[DFT (PBEsol)] ordered Sn0.4Si0.4Ge0.2 (R3m, no. 160), -2.4% uniaxial strain along [0001]: lowest optical-branch frequency at the BZ center (negative for an imaginary mode) = 33.98 cm-1
[DFT (PBEsol)] Mg4Cu3AgAl4 (P2/m): polycrystalline longitudinal sound velocity = 5.999 km/s, shear sound speed (polycrystalline) = 3.465 km/s, θ_D^el = 453.5 K